DFT results

the gas-phase protolysis SiF(CH3)2(N(CH3)2) + HF → SiF2(CH3)(N(CH3)2) + CH4 by ωB97M-V//ωB97X-D3(BJ) → enthalpy change from reactants to products at 298 K -156.3 kJ mol⁻¹, Gibbs free energy of reaction at 100 °C and 1 bar -156.8 kJ mol⁻¹, Gibbs free energy of reaction at 200 °C and 1 bar -156.6 kJ mol⁻¹, Gibbs free energy of reaction at 300 °C and 1 bar -156.3 kJ mol⁻¹, Gibbs free energy of reaction at 400 °C and 1 bar -155.7 kJ mol⁻¹
ZrF₄ + SiHCl₃ → Zr(SiCl₃)F₃ + HF (silylation, gas phase) by PW6B95-D3(BJ)//ωB97X-D3(BJ) (remark: not checked against measurements; an atom bridges the metal and another atom in the product) → enthalpy change from reactants to products at 298 K 207.8 kJ mol⁻¹